## P transport along the Σ11 (113)/[1-10] symmetric tilt grain boundary in face-centred cubic Rh
DFT-PBEsol results
remark: the same calculation in r2SCAN missed its lab check
segregation energy from the energetically most favorable site in bulk rhodium (negative if exothermic): -0.64 eV